{"formula": "NbTaAsP", "sg": "Cm", "xc": "LAK", "remark": "doubtful: it includes the strain energy of another functional's geometry", "energy relative to the composition-weighted average of TaNbP2 and TaNbAs2 in their Cm forms [meV/atom]": 9.639}